Within r2SCAN+rVV10, amorphous C67Si22H11 at 2.117 g/cm³ (remark: a learned potential made the glass) is found to have a Cahill-Pohl lower limit to the thermal conductivity at room temperature of 1.5 W/(m·K), a high-temperature k_min from the Cahill model of 2.2 W/(m·K), a longitudinal sound velocity vl of 9.22 km/s and a transverse acoustic velocity of 5.38 km/s. Within r2SCAN+rVV10, amorphous La61Nb39 oxide (remark: a learned potential made the glass; this method failed its lab check; its conductivities tend to be low) is found to have an Allen–Feldman thermal conductivity κAF at T = 100 K of 0.390 W/(m·K), an Allen–Feldman thermal conductivity κAF at T = 150 K of 0.514 W/(m·K), an Allen–Feldman thermal conductivity κAF at T = 200 K of 0.602 W/(m·K), an Allen–Feldman thermal conductivity κAF at T = 250 K of 0.664 W/(m·K), an Allen–Feldman thermal conductivity κAF at T = 400 K of 0.761 W/(m·K) and an Allen–Feldman thermal conductivity κAF at T = 500 K of 0.791 W/(m·K). Within HSE, the Hf_{Ge} defect in amorphous GeO2 (mean over sites) (remark: this method failed its lab check; a learned potential made the glass) is found to have a donor level (+/0) above Ev of 0.86 eV and a donor level (+/0) below Ec of 4.36 eV. Within r2SCAN with HSE06's shift, amorphous Te-Sb-Ag (22 at.% Sb and 9 at.% Ag, balance Te) (remark: a learned potential made the glass) is found to have a n(1550 nm) of 5.101.